Formula	Space group	System	Method	Remark	Result
Y2ScIn3Al2N8	Pm	-	vdW-DF	doubtful	mean electron effective mass 0.26 m_e
MgTe	F-43m	neutral Cu interstitial, 32-atom cell	DFT-LDA	doubtful: the moment doesn't fit the electron count, so bands are partly filled on this k-mesh	net spin moment of the cell 0.623 μB; largest spin moment on one atom 0.092 μB
InAlO3	R32	-	DFT (PBEsol)	-	lattice constant a 5.189 Å; lattice constant c 13.61 Å; density 5.961 g/cm³; mean distance to the nearest neighbour 1.973 Å; mean distance from In to its 6 nearest neighbours 2.179 Å
sodium lanthanum oxide(110) slab	I4_1/amd	film 5.1 angstroms in thickness	PBE+rVV10L	-	electron affinity 2.03 eV